Calculated properties

crystal; space group; system; functional; result; experimental value
MgCaGe; F4̄3m; -; PBE; lowest optical phonon frequency at Γ (imaginary shown as negative) 199.0 1/cm; -
TiZrHf₂O₈; I4̄; -; SevenNet-0+D3(BJ) (machine-learned potential); average volume per atom 10.9 A^3/atom; -
ε-InSe; -; 2D form, 1L; PBE+D3(BJ); conduction-band effective mass 0.18 m₀; -
NaCl-type BaS; -; (110) surface, 6.7 Å thick layer; HSE06; CBM depth below vacuum 1.97 eV; BaS (cubic, Fm-3m): electron affinity = 0.84 eV (800 K)